Computed values

O vacancy with added H and Cl near the interface of SiO2 on Si0.75Ge0.25(001) strained to Si, at a depth of 0.3 Å in the Si0.75Ge0.25 from interface 1 by HISS (remark: one site in one model; shallow levels aren't counted) -> defect charge q stable over the whole Si0.75Ge0.25 bandgap 0.00 e